First-principles data

Sm2V2O7 (Fd-3m); r2SCAN+U (remark: 4f moments left out); net magnetic moment 0.18 μB/atom
MnCoP<sub>8</sub> (P-1, #2); r²SCAN; net magnetic moment 0.00 μB/atom
ordered Ba<sub>0.25</sub>Sr<sub>1.75</sub>GaNbO<sub>6</sub> (P3m1, #156); PBE0; net magnetic moment 0.00 μB/atom
ScPtZn (Cmcm, #63); r²SCAN; net magnetic moment 0.00 μB/atom